First-principles data

Within DFT (PBEsol), a neutral Al-on-P antisite defect (AlP) (next to 1 Al and 3 In) in InAlPAs in R3m (32-atom supercell, referenced to the pure elements) (remark: doubtful) is found to have a formation energy of 2.82 eV.